Computed values

Calculations on a (11-20)-oriented surface of rhombohedral InAlO3 (space group R3c) (10.3 Å film) with optB88-vdW (remark: doubtful: it includes the strain energy of another functional's geometry) yield a surface energy of 1.52 J m⁻².

Calculations on Zn replacing In (site 4 of 4) in trigonal In4Se3S (space group P3m1) (1 in 16) with PBE+D3(BJ) yield a lattice parameter a of 3.996 angstrom, a unit-cell parameter c of 16.16 angstrom, an average distance from the dopant site to its 4 nearest neighbors of 2.460 angstrom and a volume change per atom of -2.076 %.

With DFT-PBE, we obtain for an ultrathin sheet of GeSb2S2Te2 (remark: doubtful) an electron affinity χ of 5.02 eV.

With DFT-PBE, we obtain for the (0001) surface of trigonal Te (space group P3221) (15.9 Å film) (remark: doubtful: it includes the strain energy of another functional's geometry) a surface energy of 0.44 J m⁻².

Calculations on an ultrathin sheet of HfMo2S6 with DFT-PBEsol yield an average nearest-neighbor distance of 2.432 angstrom, a thickness between the outermost atoms of 3.097 angstrom, a lattice parameter a of 5.673 angstrom and a Mo–neighbour distance averaged over the 6 closest atoms of 2.427 angstrom.

With DFT (r2SCAN), we obtain for orthorhombic TiCrO4 (space group Pmn21) a net spin moment of 0.33 μB/atom.

With DFT-PBEsol, we obtain for a neutral B vacancy (site 1 of 2) in orthorhombic Ti2TaNbB8 (space group Pmmm) (24-atom cell, from the pure elements) a formation energy E_f of 1.53 eV.

With DFT-PBEsol, we obtain for Pb replacing Al in Fe2AlO4 spinel (space group Fd-3m) (1 in 4) a spin polarization near the Fermi level of -54.74 %, a net spin magnetization integrated over the cell of 35.09 μB and a maximum site-projected spin moment of 3.784 μB.

With DFT-PBEsol, we obtain for a (001)-oriented surface of tetragonal NaMgAs (space group P4/nmm) (14.4 Å film) a calculated minimum direct band gap of 0.976 eV.

Calculations on Br replacing Te (site 1 of 2) in monoclinic Zn2SeTe (space group P2) (1 in 6) with DFT-PBE (remark: doubtful: it includes the strain energy of another functional's geometry) yield a ΔE_sub of 0.27 eV.

With PET-OMat-S (machine-learned potential), we obtain for rhombohedral InGa4As5 (space group R3m) a Voigt–Reuss–Hill shear modulus of 33.30 GPa, a Hill-averaged Young's modulus of 83.34 GPa, an elastic modulus C11 of 104.5 GPa, an elastic modulus C12 of 33.15 GPa, an elastic modulus C13 of 27.76 GPa and an elastic modulus C33 of 116.4 GPa.

With DFT-PBE, we obtain for the (100) surface of NbPSe (space group Immm) (6.9 Å film) (remark: doubtful: it includes the strain energy of another functional's geometry) a surface energy of 1.16 J m⁻².

Calculations on Sc4GaAlN6 (space group C2/m) with PBE0 yield a calculated band gap of 2.37 eV.

With MACE-MPA-0 (machine-learned potential), we obtain for monoclinic Zn2Al5 (space group C2/m) a cell volume per atom of 16.2 Å^3/atom.

Calculations on a (10-10)-oriented surface of trigonal Sn3SeTe2 (space group P-3m1) (15.1 Å film) with DFT (r2SCAN) yield an electron affinity χ of 4.05 eV.

Calculations on rhombohedral Li9PN2 (space group R-3m) with DFT (LDA) yield a reciprocal of the direction-averaged inverse hole effective mass of 1.095 m0.